Computed values

DFT-PBEsol run on rutile TiO₂, Ge substituting for Ti (Ge_Ti), 1 in 8 finished: a = 4.575 Å, unit-cell edge length c = 2.938 Å, mean dopant–neighbour distance over the 6 closest atoms = 1.913 Å, volumetric strain based on volume per atom = -0.987 %
DFT-PBE run on HfTi₂N₃ (No. 10) finished: a = 5.349 Å, b = 3.091 Å, unit-cell edge length c = 7.550 Å
DFT (r2SCAN) run on CdZn₅STe₅ (No. 156), Cu substituting for Cd (Cu_Cd), 1 in 4 finished: a = 4.255 Å, unit-cell edge length c = 21.14 Å, mean dopant–neighbour distance over the 4 closest atoms = 2.559 Å, volumetric strain based on volume per atom = -1.670 %
rev-vdW-DF2 run on α-SnO, Sb substituting for Sn (Sb_Sn), 6.25% Sb finished: a = 3.836 Å, unit-cell edge length c = 4.747 Å, mean dopant–neighbour distance over the 4 closest atoms = 2.127 Å, volumetric strain based on volume per atom = -2.543 %
DFT-PBEsol run on ferroelectric LiTaO₃ (No. 161), Zr substituting for Ta (Zr_Ta), 1 in 8 finished: a = 5.159 Å, unit-cell edge length c = 13.87 Å, mean dopant–neighbour distance over the 6 closest atoms = 2.078 Å, volumetric strain based on volume per atom = 1.228 %